compound & space group & observed & theory & crystallographic density D$_{x}$ [g/cm³] & energy relative to competing phases [meV per atom] & atomisation energy per atom [eV per atom] & DOS(E$_{F}$) [per eV per atom] \\
\hline
Sc5Si3 & P63/mcm & density 3.3 g/cm³ (Mn5Si3 type) & DFT (r2SCAN) & 3.27 & -89 & 5.07 & 0.60 \\